First-principles data

Sc2C(0001)/YPO4(100) Schottky contact by r²SCAN+rVV10 with HSE06 band edges (remark: this method failed a lab check: a barrier's change between two metals on one substrate) => electron barrier height 2.78 eV, hole barrier height 5.09 eV